r2SCAN+rVV10 gives the band of the Si-H stretch of SiH2 bonded to C and Si (2 modes per cell) at the reacting site after the step SiH3CH3(g) → SiH2CH3* + H* (at the two atoms of one dimer (bare Si and bare Si)) on clean Si(001)-(2×1) surface (computational cell 2.4 nm² in area) (remark: the product may have lower forms) an average length of the stretching bonds of 1.490 Å and a longitudinal interatomic force constant (Cartesian IFC) of the bond of 16.1 eV/Å².

rev-vdW-DF2 gives the band of the symmetric Si-O stretch of O bonded to two Si (mixed with the skeletal bend at Si bonded to C and three O; motion of the slab's own bonds; one mode per cell) at the reacting site after the step O-H* + Si(nPr)(OMe)3 → O-Si(nPr)(OMe)2* + MeOH on Q³ α-cristobalite SiO2(101) surface (4.9 SiOH nm⁻²) (computational cell 1.6 nm² in area) (remark: the product may have lower forms) an average length of the stretching bonds of 1.629 Å.